DFT results

Sr3V2O3S4 in P6_3 by r2SCAN meta-GGA -> phonon free energy at 50 K 47 meV atom⁻¹, phonon free energy at 100 K 44 meV atom⁻¹, phonon free energy at 200 K 28 meV atom⁻¹, phonon free energy at 298 K 3 meV atom⁻¹, phonon free energy at 600 K -113 meV atom⁻¹, phonon free energy at 1000 K -325 meV atom⁻¹
Ba2Bi2O7 in Imma by r2SCAN meta-GGA -> phonon free energy at 50 K 51 meV atom⁻¹, phonon free energy at 100 K 48 meV atom⁻¹, phonon free energy at 200 K 34 meV atom⁻¹, phonon free energy at 298 K 11 meV atom⁻¹, phonon free energy at 600 K -97 meV atom⁻¹, phonon free energy at 1000 K -299 meV atom⁻¹